formula, symmetry, theory, theoretical min. direct gap [eV]
SeICl, P1, optPBE-vdW, 0.768